Formula	Space group	Method	me* [m₀]	observed
orthorhombic NaCN	Imm2, no. 44	r2SCAN+rVV10	1.23	-
rhombohedral WPbBa2O6	R-3, no. 148	DFT-r2SCAN	0.70	-
Li2ZnO2	P-4m2	DFT-r2SCAN	0.50	-
β-TeO2	Pbca, no. 61	DFT-r2SCAN	0.53	-
triclinic In2Pb2IBr5	P1, no. 1	DFT-r2SCAN	0.68	-
tetragonal ScMg2O2N	I4/mmm, no. 139	DFT-r2SCAN	0.30	-
tetragonal LuAgS2	I41md, no. 109	DFT-r2SCAN	0.30	-
thortveitite-type Sc2Ge2O7	C2/m	DFT-r2SCAN	2.57	-
TlBa2TaO6	R-3	DFT-r2SCAN	0.38	-
AlAsO4	I-4	DFT-r2SCAN	0.57	-
monoclinic ZrIBr	C2/m, no. 12	r2SCAN+rVV10	1.15	-
rhombohedral As2Te3	-	r2SCAN+D4	0.09	As2Te3 (C2/m): electron mass 0.36 m_e (300 K)
rhombohedral Tl3SeO3F	R3m, no. 160	r2SCAN+rVV10	0.35	-
trigonal Sr2H2S3	P-3m1, no. 164	DFT-r2SCAN	0.53	-
beta-Mg2Si	-	DFT-r2SCAN	0.29	electron mass 0.46 m_e (density-of-states)
orthorhombic SnCu2BaSe4	Ama2, no. 40	DFT-r2SCAN	0.21	-
cubic BiF3	Fm-3m, no. 225	DFT-r2SCAN	0.58	-
monoclinic Cd2MgTeO6	P21/c, no. 14	DFT-r2SCAN	0.27	-
Lu2O2IBr	P4/nmm	DFT-r2SCAN	2.07	-
rhombohedral HgBaO2	R-3m, no. 166	DFT-r2SCAN	0.66	-
orthorhombic SrNaSb	Pnma, no. 62	DFT-r2SCAN	0.45	-
triclinic NbTe4I	P-1, no. 2	r2SCAN+D4	0.89	-
Ag3SbS3	P21/c	DFT-r2SCAN	0.61	-
MgCdSn2O6	R3	DFT-r2SCAN	0.26	-